Calculated properties

Crystal & Space group & System & Method & Remark & Algebraically smallest eigenvalue of P$_{ij}$, the elastic dipole tensor, in the +1 charge state with E$_{F}$ at the valence-band edge (positive if the crystal expands) [eV] & P$_{2}$ (principal elastic dipole components ordered P$_{1}$ ≤ P$_{2}$ ≤ P$_{3}$, positive = expansive), q = +1, E$_{F}$ = E$_{VBM}$ [eV] & Maximum eigenvalue of the elastic dipole tensor P$_{ij}$ for q = +1 and E$_{F}$ = E$_{VBM}$ (positive = expansive) [eV] \\
\hline
InGaZnO4 & P2/m & Fe on Ga's site, with its cations ordered, in its lowest form at each charge & DD-r2SCAN & the supercell may bias an open shell's anisotropy; not checked against measurements & -0.1 & 1.0 & 2.2 \\